Computed values

compound  space group  functional  result
trigonal GaGeSb  No. 164  r2SCAN+rVV10  absorptive part of the interband relative permittivity at 0.5 eV 2.2; absorptive part of the interband relative permittivity at 0.75 eV 4.0; absorptive part of the interband relative permittivity at 1 eV 3.6; absorptive part of the interband relative permittivity at 1.25 eV 5.4; absorptive part of the interband relative permittivity at 1.5 eV 13; absorptive part of the interband relative permittivity at 2 eV 12
orthorhombic C4H6ClLiN2  No. 29  r2SCAN+rVV10  mean Bader basin volume V_Bader of Li 3.3 Å³; mean Bader basin volume V_Bader of C 10.8 Å³; mean Bader basin volume V_Bader of N 23.2 Å³; mean Bader basin volume V_Bader of H 6.0 Å³; mean Bader basin volume V_Bader of Cl 34.9 Å³